rev-vdW-DF2 run on dissociation of AlH(CH3)2* into AlH(CH3)* and CH3* on the Al-terminated Al3Ti(110) slab precovered by CH3CH(CH3)O at 3.6 per nm², 1.4 nm² surface supercell (remark: this method missed its lab check on clean surfaces' barriers; the layer rearranges into a higher form than its reference, and a lower one may exist; only an estimate, as no saddle converged; the clean surface's value is doubtful) finished: change in transition-state energy from the clean surface, with both energies relative to the gas = 0.54 eV
harmonic transition-state theory on r²SCAN+rVV10//rev-vdW-DF2 run on step RuF5* → RuF4* + F* on Si-precovered CsCl-type RuSi(110) (Ru/Si termination, 14.4 Si nm⁻²), 0.97 nm² surface supercell (remark: the same calculation in rev-vdW-DF2 missed its lab check on clean surfaces' barriers; an adsorbed state may be short-lived; it may split as it lands; no saddle was found on the path; may be too fast, as any rise to the separated fragments isn't counted; further bonds break past the saddle) finished: log10 of the rate constant of the forward reaction in s⁻¹ at 200 °C = 13.0, log10 of the rate constant of the forward reaction in s⁻¹ at 300 °C = 13.1, log10 of the rate constant of the forward reaction in s⁻¹ at 400 °C = 13.1
PBEsol on HSE06 geometries run on alpha-Al2O3, Ru at an interstitial site, charge +3, spin 1/2, about C1 symmetry, nucleus: Al with 6 O at 1.85 to 1.92 Å and 1 Ru at 2.26 Å, part of the defect, 2.26 Å from the atom with the most spin finished: aluminum-27 nuclear quadrupole coupling eQV_zz/h = -5.36 MHz, spin density integrated over the atom's Voronoi cell = -0.001 electrons
G0W0@ωB97X-D3(BJ)//ωB97X-D3(BJ) run on gaseous CrO2H(NMe2), name: (dimethylamido)hydridodioxochromium (remark: not checked against measurements) finished: E_B of occupied level 1 (numbered from the HOMO, degenerate levels grouped) = 10.3 eV, E_B of occupied level 2 (numbered from the HOMO, degenerate levels grouped) = 11.1 eV, E_B of occupied level 3 (numbered from the HOMO, degenerate levels grouped) = 11.7 eV, E_B of occupied level 4 (numbered from the HOMO, degenerate levels grouped) = 12.1 eV, E_B of occupied level 5 (numbered from the HOMO, degenerate levels grouped) = 12.6 eV, E_B of occupied level 6 (numbered from the HOMO, degenerate levels grouped) = 13.1 eV
r²SCAN+rVV10 with PBEsol's Born charges and ε∞ run on perovskite-structured SrZrO3 with 1 vacancy on the Sr sublattice and 1 on the O sublattice per 8 f.u., 0 K clamped monodomain response, lowest-energy atomic arrangement found, zero-stress geometry in Pm, axes a_pc ≤ b_pc ≤ c_pc (remark: this method missed its lab check) finished: mean static dielectric constant ε_0 = 29.2, static relative permittivity along the a axis = 29.0, static dielectric constant along b = 28.2, static relative permittivity along the c axis = 30.5
DD-PBE0 on HSE06 geometries run on hexagonal BN, complex formed by an O dopant on a N site and an O dopant on a N site, at the measured lattice, charge +1, spin 1/2, about Cs symmetry, nucleus: O with 3 B at 1.45 to 1.56 Å, part of the defect, 1.56 Å from the atom with the most spin, mean of 2 alike finished: ¹⁷O isotropic hyperfine coupling constant = -66.7 MHz, electron–nuclear dipolar coupling constant T for ¹⁷O (A∥ = A_iso + 2T) = -6.74 MHz, ¹⁷O quadrupolar coupling constant C_Q = 5.72 MHz, spin density integrated over the atom's Voronoi cell = 0.053 electrons
r²SCAN on r²SCAN+rVV10 geometries run on bare Cu2O(111) surface, surface Cu atom (bonded to 2 O; 1.1 Å below the adsorbate-free surface's top heavy atom; one of 2 alike) beside reacted AlMe3 (split into CH3Al (on O), CH3 (on O) and CH3CuO (with CuO from the slab, with no bond to the surface)), at a coverage of 0.81/nm² (remark: another termination may be more stable; the surface is metastable, as it has a lower form; includes a rearrangement of the slab; other products may be lower) finished: ground-state Bader charge of Cu = 0.54 e, Cu Bader charge (core-hole state, incl. hole charge) = 1.08 e
r2SCAN run on substitutional Cl at an Al site of the coincidence interface joining Al-terminated θ-phase CuAl2(001) to Ta-terminated WC-structured TaN(0001), solute coverage 1 atom per 1.08 nm², 3:15 coincidence cell, 15° rotation, TaN strained 0.1% and -3.7% (remark: not checked against measurements; an idealized interface, with no sites tried inside the TaN; the fracture surfaces are metastable; the host has moments that may be an artifact; the conductor would break within itself first) finished: E_FS^seg, bulk CuAl2 substitutional site to CuAl2 fracture surface (negative if bound) = -4.17 eV
HISS run on an O vacancy with added H near the interface of monoclinic HfO2(001) on amorphous SiO2, 0.2 Å into the monoclinic HfO2 from interface 1 (remark: one site in one model; the defect moves or rebonds away from this site; the passivant doesn't stay bonded at the defect; includes a wider rearrangement of the stack; its depth differs with its charge; not checked against measurements) finished: E_b(H) at constant q = +2 (vs. free H atom, E_b > 0 means bound) = 0.31 eV, binding energy (positive if bound) relative to a free H atom (Fermi level at the VBM of monoclinic HfO2) = 5.68 eV, binding energy (positive if bound) relative to a free H atom (Fermi level at mid-gap of monoclinic HfO2) = 2.42 eV
DD-PBE0 on HSE06 geometries run on zincblende GaP (F-43m), complex formed by a Ga-site vacancy and H at an interstitial site, charge 0, spin 1, about C3v symmetry, nucleus: P with 1 H at 1.41 Å and 3 Ga at 2.36 Å, 3.94 Å from the atom with the most spin finished: spin density integrated over the atom's Voronoi cell = 0.008 electrons
PBEsol run on amorphous SiO2 surface model (OH coverage = 4.1 nm⁻²), band of the Si-O stretch of OH bonded to Si (one mode per cell) at the reacting site after the step O-H* + SiPh(OMe)3 → O-SiPh(OMe)2* + MeOH, 1.5 nm² supercell (remark: not checked against measurements; one small patch, and a learned potential made the glass; the product may have lower forms; rough, from few k-points) finished: infrared intensity per cell, sum of the two in-plane polarizations = 150 km/mol
LAK on r²SCAN geometries run on amorphous-phase Ga2O3, Ga atom (neighbours O at 1.83, 1.84 and 1.87 Å; H at 1.53 Å; nearest metal Ga at 3.01 Å; 1.53 Å from the defect) at interstitial H (charge -1; as H on metal; nearest metals Ga at 1.5 Å, Ga at 2.6 Å, Ga at 2.6 Å, Ga at 2.7 Å and Ga at 3.4 Å) (remark: such values missed their lab check; a learned potential made the glass; usually not the lowest form at this charge) finished: ⁷¹Ga quadrupole coupling C_Q (eQV_zz/h) = -23.6 MHz, electric field gradient asymmetry parameter = 0.61